Simulation summary

compound & symmetry & case & functional & remark & result \\
\hline
4H-SiC & P63mc & Au on C's site, 4H polytype, hexagonal (h) C site, charge +3, no free-carrier scattering, 1e20 defects/cm³, averaged over directions & HSE06 (partly with r²SCAN force constants) + T-matrix and Boltzmann transport & the same calculation in r2SCAN missed its lab check on dopants that give free carriers; the defect's scattering is probably a little low; from a small supercell, whose images affect the defect strongly & lattice thermal conductivity (T = 300 K, boundary mean free path Λb = 20 nm) 24.8 W/mK; lattice thermal conductivity (T = 300 K, boundary mean free path Λb = 100 nm) 53.3 W/mK; lattice thermal conductivity (T = 300 K, boundary mean free path Λb = 1000 nm) 90.3 W/mK \\
1,3-dimethylimidazol-2-ylidene adsorbed on amorphous SiO2 with 4.1 F per nm² & - & coverage 0.69 per nm², intact & r²SCAN+rVV10 & not checked against measurements; one small patch, and a learned potential made the glass; the surface is metastable, as it has a lower form & adsorption energy, defined as E(adsorbate/surface) − E(surface) − E(free adsorbate) -1.57 eV \\
amorphous TiO2 with 4.1 OH per nm² & - & reaction Ru(tmm)(CO)3 → Ru(tmm)(CO)2* + CO (Ru(tmm)(CO)3 = tricarbonyl(trimethylenemethane)ruthenium) at a full inhibitor layer of acetic acid (bound by AcOH + OH* → C2H3O2* + H2O; 4.1 per nm²), 1.46 nm² cell, gas at 10 Pa & transition-state theory on HSE06-D3(BJ)//r²SCAN+rVV10 & not checked against measurements; an unconfirmed saddle; one patch of a glass that a learned potential made; with estimated vibrations & log10 of the site-normalised net rate (s⁻¹) at 150 °C, parallel reactions not considered -14.0; log10 of the site-normalised net rate (s⁻¹) at 250 °C, parallel reactions not considered -11.5; log10 of the site-normalised net rate (s⁻¹) at 350 °C, parallel reactions not considered -9.8 \\
Al2O3/GaN(0001) interface & - & mean line of the regular N atoms inside the GaN in a stack & PBEsol on HSE06 geometries & one small model of the interface; the glass has partly ordered & SD of the initial-state N 1s CLS over atomic sites 0.04 eV \\